DFT results

Task: estimate the r2SCAN with HSE06 band edges result for P incorporated on the Hf sublattice in m-hafnium(IV) oxide (remark: the host's gap may be too narrow; this method missed its lab check).
Answer: transition level above valence band (+1/-1) 3.04 eV and transition level below conduction band (+1/-1) 2.64 eV